Simulation summary

With DFT-r2SCAN, we obtain for the PdNiGeSi(100) surface in Pmn2_1 (8.4 Å thick) an electronic density of states near the Fermi level (within about 0.2 eV) of 0.419 states/eV per atom.
With WC, we obtain for the InBAsBi(11-20) surface in R3m (6.2 Å thick) (remark: doubtful) an electronic density of states near the Fermi level (within about 0.2 eV) of 0.270 states/eV per atom.
Calculations on the 4H hexagonal elemental silver(0001) surface (11.7 Å thick) with SCC-DFTB (tight binding) yield an electronic density of states near the Fermi level (within about 0.2 eV) of 0.360 states/eV per atom.
With DFT-PBE, we obtain for the TiNbSiGe(010) surface in Cm (3.6 Å thick) an electronic density of states near the Fermi level (within about 0.2 eV) of 0.914 states/eV per atom.
With DFT-r2SCAN, we obtain for PtAuSn8 in C222 an electronic density of states near the Fermi level (within about 0.2 eV) of 0.347 states/eV per atom.
Calculations on the (010) surface of TaNbCN in Cm (4.5 Å film) with DFT-PBE yield an electronic density of states near the Fermi level (within about 0.2 eV) of 0.684 states/eV per atom.
Calculations on the TiTaSi4(010) surface in Amm2 (7.1 Å thick) with DFT-PBE yield an electronic density of states near the Fermi level (within about 0.2 eV) of 0.477 states/eV per atom.
With DFT-PBEsol, we obtain for the Co2NiSi6(11-20) surface in P-3m1 (7.5 Å thick) an electronic density of states near the Fermi level (within about 0.2 eV) of 0.527 states/eV per atom.
With DFT-r2SCAN, we obtain for a sheet of WReSe4 in Cm (2 layers) an electronic density of states near the Fermi level (within about 0.2 eV) of 0.383 states/eV per atom.
With DFT-PBE, we obtain for the VNbO4(100) surface in I-4m2 (5.8 Å thick) (remark: doubtful) an electronic density of states near the Fermi level (within about 0.2 eV) of 0.236 states/eV per atom and a spin polarization P close to the Fermi level of 56.54 %.
Calculations on the ordered Hf0.5Zr0.5(11-20) surface in P-6m2 (4.8 Å thick) with DFT-PBE yield an electronic density of states near the Fermi level (within about 0.2 eV) of 1.312 states/eV per atom.
With PW91, we obtain for the (110) surface of WCu in P4/mmm (14.9 Å film) an electronic density of states near the Fermi level (within about 0.2 eV) of 0.828 states/eV per atom.